First-principles data

- film of Fd-3m ZnRh2O4(110) on F-43m InP(110): r2SCAN+rVV10 separation work 2.44 J m-2, shortest interatomic distance across the interface 2.17 Å, interfacial dipole energy 0.667 eV